Simulation summary

DD-PBE0 on HSE06 geometries predicts that a Pt-for-In substitution in cubic InP (F$\bar{4}$3m) (charge +1, spin 1, about Cs symmetry, nucleus: P with 1 Pt at 2.36 Å and 3 In at 2.60 to 2.61 Å, 2.36 Å from the atom with the most spin) (remark: the ground state is unsure) has a ∫(ρ↑ − ρ↓) dV over the atom's Voronoi cell of 0.254 electrons.
DFT-HSE06 predicts that the Ti–C complex ($\mathrm{Ti_{Hf}}$–$\mathrm{C_{O}}$) in ordered Hf$_{0.5}$Zr$_{0.5}$O$_2$ (Pc) (polar orthorhombic phase, Hf and Zr in alternate (001) planes, charge -1, spin 1/2, on the O site with 2 Hf and 1 Zr at a mean 2.11 Å, about C1 symmetry, nucleus: O with 2 Hf at 2.04 to 2.15 Å and 1 Zr at 2.15 Å, 2.72 Å from the atom with the most spin) (remark: this charge is never the stable one) has a principal component of A(¹⁷O) with the smallest absolute value of -11.5 MHz, an oxygen-17 hyperfine interaction tensor eigenvalue with the middle absolute value of -11.5 MHz, a ¹⁷O A-tensor eigenvalue of largest magnitude of -30.6 MHz and a core-polarization contribution to the ¹⁷O isotropic hyperfine coupling constant of 5.03 MHz.